First-principles data

## NaAsS₂ (#14)
DFT-r2SCAN results
total magnetic moment per atom: 0.00 Bohr magnetons per atom

## scandium aluminate (ScAlO₃) (#161)
PBEsol, of the electrons alone results
refractive index (RI): 2.057
birefringence δ: 0.063

## Rb2O2 (Immm)
DFT-r2SCAN results
electron DOS mass: 1.13 m_0
effective electron mass m_n* in the direction of lowest mass: 0.62 m_0
electron effective mass in the heaviest direction: 0.98 m_0
interband spacing to the next-higher band at the electron band edge: 2.13 eV
hole DOS mass: 2.91 m_0
lowest hole effective mass in any crystal direction: 2.24 m_0

## Lu2CI2 (R-3m)
r2SCAN+D4 results
computed difference between the minimum direct gap and the fundamental band gap of the freestanding monolayer: 0.61 eV
isolated-layer ionization energy IE (work function if metallic): 5.09 eV
vacuum-level shift from one side of a freestanding layer to the other: 0.00 eV
computed bulk-to-monolayer band-gap widening: 0.04 eV
net sheet magnetisation of a free-standing layer: 0 μB per nm²

## ZrCd (#99)
DFT-r2SCAN results
average volume per atom: 21.8 Å³/atom

## Sc₂TcAg₂ (#123)
DFT-r2SCAN results
remark: the magnetic order is undecided
total magnetic moment per atom: 0.00 Bohr magnetons per atom

## MgSnS₂ (#141)
DFT-r2SCAN results
high-frequency dielectric constant: 16.38

## NaBP₂O₇ (#39)
r2SCAN, on the structure from r2SCAN+rVV10, of the electrons alone, at long wavelengths results
n (r²SCAN): 1.459
r²SCAN-calculated refractive index anisotropy Δn: 0.022

## TiGeSi (#63)
DFT-r2SCAN results
computed VBM–CBM gap: 0.00 eV

## BaPb₂(AsO₄)₂ (#166)
DFT-r2SCAN results
enthalpy of formation: -1.78 eV/atom

## KHfSe₂ (#166)
DFT-r2SCAN results
total magnetic moment per atom: 0.00 Bohr magnetons per atom

## BaMnZnP2 (I-4m2)
DFT-r2SCAN results
max. atomic moment: 3.78 μ_B
magnetization: 0.00 T
energy by which FM order is favored over the best competing order: -264 meV per magnetic atom